Computed values

amorphous InGaZnO4 of low density (5.24 g/cm³), O atom (neighbours Ga at 1.89 Å (which has 4 O), Zn at 1.94 Å (4 O), In at 2.17 Å (5 O), Zn at 2.21 Å (4 O)), defect-free, quenched sample 1, 1 eV broadening, energy scale calibrated to ZnO's measured peak
functional: LAK with a full core hole on r2SCAN geometries
remark: such values missed their lab check; a learned potential made the glass
O K-edge absorption threshold (taken at a cross-section of 0.25 Mb): 532.36 eV
O K-edge XAS intensity-weighted average energy (IWAE, 528–548 eV): 538.09 eV
O K-edge absorption peak energy (single peak): 536.0 eV